Calculated properties

cubic Pt6CuGa (#225) by DFT-r2SCAN => rigidity modulus 69 GPa, Young's modulus 188 GPa
rhombohedral silicon hexaboride (#166) by DFT-r2SCAN => crystallographic density Dx 2.36 g/cm3, energy relative to competing phases 63 meV atom⁻¹, density of states at the Fermi level 0.06 per eV per atom [experimental value: SiB6 (orthorhombic, Pnnm): density = 2.43 g/cm³ (300 K, pycnometric)]
Mn2Fe7Si3 (P-1) by DFT-r2SCAN => bulk modulus B 123 GPa
monoclinic AuRh2S4 (#10) by r²SCAN+rVV10 => ΔHf -0.37 eV/atom
monoclinic Sc2WO6 (#13) by DD-r²SCANH with spin-orbit coupling => DD-r²SCANH direct–fundamental gap difference Eg,dir − Eg 0.03 eV
Sr3Y8CuF32 (P1) by DFT-r2SCAN => ΔHf -4.21 eV/atom
rhombohedral Ta9Pt2C8 (#166) by DFT-r2SCAN => ΔHf -0.65 eV/atom
NaCuSe (P63/mmc), (11-24) surface by the study of adsorption in HSE06+D4 (starting from r²SCAN's structures) => CO adsorption energy (HSE06+D4) -0.71 eV
rhombohedral ZnBeTe2 (#160) by HSE06 with spin-orbit coupling => computed VBM–CBM gap 2.27 eV
monoclinic BaZn2(AsO4)2 (#14) by DFT-r2SCAN => crystallographic density Dx 4.36 g/cm3, energy relative to competing phases -26 meV atom⁻¹, cohesive energy 4.46 eV/atom
monoclinic Pd2ZnSi (#4) by DFT-r2SCAN => V/N 14.0 A^3/atom
orthorhombic Ti2GeO6 (#72) by DFT-HSE06 => computed VBM–CBM gap 5.67 eV
(001)-oriented monoclinic Cs2Na3WAs3Se surface (#14) by DFT-r2SCAN => specific surface energy 0.33 J/m^2
trigonal Ta4Au2C3 (#164) by DFT-r2SCAN => ΔHf -0.55 eV/atom
NaNi2SbTe2 (P63/mmc) by DFT-r2SCAN => rigidity modulus 29 GPa, Young's modulus 75 GPa
DyUO4 (I41/amd) by DFT-r2SCAN => crystallographic density Dx 10.19 g/cm3, energy relative to competing phases 23 meV atom⁻¹
(114)-oriented tetragonal dysprosium orthoniobate surface by DFT-r2SCAN => specific surface energy 1.18 J/m^2
RbNb2O4 (Amm2), (100) surface by DFT-r2SCAN => work function 2.33 eV
monoclinic ordered Cd1.5Zn3.5Cl8 (#6) by r²SCAN+rVV10 => rigidity modulus 10 GPa, Young's modulus 26 GPa
(11-21)-oriented hexagonal Sr3GeO surface (#194) by DFT-r2SCAN => specific surface energy 0.69 J/m^2
(211)-oriented cubic calcium pyrotantalate surface (#227), against: GaAs by band alignment (HSE06, as a correction to r²SCAN) (remark: a learned potential puts a cut that couldn't be used 0.17 J/m² lower) => HSE06 conduction band offset relative to GaAs 2.01 eV, HSE06 valence band offset (hole barrier) from GaAs 0.42 eV, lower of the electron and hole barriers from GaAs (HSE06, most stable facet) 0.42 eV
monoclinic Mg2NiZn2Ge (#12) by RPBE => RPBE adsorption energy of H -0.03 eV
tetragonal NiPd4 (#87) by DFT-r2SCAN => magnetization M 0.49 μB/atom
monoclinic CsKSiAs2 (#12) by DFT-HSE06 => computed minimum direct band gap 2.04 eV, computed band gap including spin-orbit coupling 1.59 eV